Simulation summary

Crystal  Symmetry  Case  Functional  Remark  Result
cubic PuRh2  Fd-3m  neutral rhodium vacancy, cell size N_atoms = 24  HSE06  -  density of states within about 0.4 eV of the Fermi energy 0.474 states/eV per atom; spin polarization near the Fermi level 16.96 %; total magnetization of the cell 39.46 μ_B; largest single-site spin moment (m_max) 4.864 μ_B
rhombohedral TaNi3(0001) surface  R-3m  12.8 Å thick film  SCAN+rVV10  -  density of states within about 0.2 eV of the Fermi energy 0.393 states/eV per atom
trigonal ordered Hf0.5Ti4.5Ge3  P312  carbon dopant on a germanium site, 1 out of 12  r2SCAN  -  density of states within about 0.4 eV of the Fermi energy 0.680 states/eV per atom
tetragonal Ba2Ag3InAl4  P-4m2  -  r2SCAN  -  density of states within about 0.4 eV of the Fermi energy 0.525 states/eV per atom
monoclinic MgGaAs(001) surface  C2  22.5 Å thick film  MACE-MPA-0 (machine-learned potential)  doubtful  surface energy 0.37 J m⁻²
orthorhombic AgF2  Immm  -  rev-vdW-DF2  -  density of states within about 0.4 eV of the Fermi energy 0.618 states/eV per atom
C15 TaCo2  Fd-3m  -  BLYP  -  density of states within about 0.4 eV of the Fermi energy 1.508 states/eV per atom; spin polarization near the Fermi level -3.38 %; largest single-site spin moment (m_max) 0.094 μ_B
monoclinic FeAuSb4  P21/c  -  LDA  doubtful: it includes the strain energy of another functional's geometry  formation energy from the elements -0.11 eV per atom
tetragonal ordered Cs0.5Rb0.5PbBr3  P4/mmm  -  HSE06  -  effective mass of electrons 0.22 m₀
monoclinic Mg5YAg6  P2/m  indium dopant on a magnesium site (site 1 of 3), In doping level: 10%  r2SCAN  -  lattice parameter a 4.822 Å; lattice parameter b 6.669 Å; lattice parameter c 7.590 Å; doped-site bond distance d_avg, averaged over the 14 nearest neighbours 3.123 Å; relative variation of the volume per atom 0.357 %
orthorhombic Cd3S2Te(010) surface  Imm2  6.4 Å thick film  HSE06  -  ionization potential 5.60 eV
monoclinic Ca2ZrSnPN3  Pm  -  GAM  -  mean atomic volume 16.5 Å^3/atom